Simulation summary

Task: estimate the HSE06 on r²SCAN geometries result for a Zn atom (bonded to 4 O; 3.93 Å from the defect) at an O vacancy holding two H (charge 0; as two H on metals; the missing O was bonded to 2 In, 1 Ga and 1 Zn; nearest metals Zn at 2.0 Å, Ga at 2.4 Å, In at 2.5 Å, In at 2.5 Å and Ga at 3.3 Å) in reduced-density amorphous InGaZnO$_{4}$ (ρ = 4.75 g cm⁻³) (remark: such values missed their lab check; a learned potential made the glass; the sign means little, as η is near 1).
Answer: QCC C_Q for Zn-67 -5.9 MHz